Simulation summary

Crystal  Symmetry  Case  Theory  Calculated smallest direct gap [eV]
SnGeSe2  P21/c  ultrathin sheet, 1-layer slab  HSE  1.948
In4GaAs4Sb(100)  I-4m2  8.6 Å slab  sX-LDA  0.896